{"compound": "ScCuOS", "space_group": "P4/nmm, #129", "method": "DFT (PBEsol)", "harmonic mean of the directional hole effective masses [mₑ]": 0.726, "G_VRH [GPa]": 35.37, "VRH Young's modulus [GPa]": 95.92, "elastic tensor component C11 [GPa]": 218.0, "elastic tensor component C12 [GPa]": 76.99}
{"compound": "Ag2HgGeSe2Te2", "space_group": "Fmm2", "method": "HSE06 hybrid DFT", "remark": "doubtful: the gap is so narrow that the bands may be inverted", "harmonic mean of the directional hole effective masses [mₑ]": 0.125}
{"compound": "Li2CdSiS2Te2", "space_group": "Fmm2, #42", "method": "r²SCAN+D3(BJ)", "harmonic mean of the directional hole effective masses [mₑ]": 0.629, "largest normal-mode wavenumber at the simulation cell's Brillouin-zone center [cm-1]": 473.1}
{"compound": "RbKO", "space_group": "F-43m, #216", "method": "vdW-DF-cx", "remark": "doubtful", "harmonic mean of the directional hole effective masses [mₑ]": 3.056}
{"compound": "ScAuO2", "space_group": "R-3m", "method": "r2SCAN meta-GGA", "harmonic mean of the directional hole effective masses [mₑ]": 0.414}
{"compound": "KBeSb", "space_group": "P63/mmc", "method": "rVV10", "harmonic mean of the directional hole effective masses [mₑ]": 0.281}
{"compound": "Li2TeF6", "space_group": "P-31m", "method": "DFT-LDA", "harmonic mean of the directional hole effective masses [mₑ]": 1.335}
{"compound": "ordered Hg0.5Zn0.5Se0.875S0.125", "space_group": "P1, #1", "method": "r2SCAN meta-GGA", "harmonic mean of the directional hole effective masses [mₑ]": 0.164, "largest normal-mode wavenumber at the simulation cell's Brillouin-zone center [cm-1]": 299.7, "excess enthalpy over a mechanical mixture of Pna21 HgZnS2 and Pna21 HgZnSe2 [meV/atom]": 1.479}
{"compound": "ZnInGaTe4", "space_group": "I-4, #82", "method": "r2SCAN meta-GGA", "harmonic mean of the directional hole effective masses [mₑ]": 0.259}
{"compound": "Pb4CdS5", "space_group": "I4", "method": "DFT-LDA", "harmonic mean of the directional hole effective masses [mₑ]": 0.297}
{"compound": "Sc2In2Al3N7", "space_group": "R3m", "method": "r2SCAN meta-GGA", "harmonic mean of the directional hole effective masses [mₑ]": 0.646}
{"compound": "Te2As2S", "space_group": "R-3m", "method": "r²SCAN+D4", "remark": "doubtful", "harmonic mean of the directional hole effective masses [mₑ]": 0.311}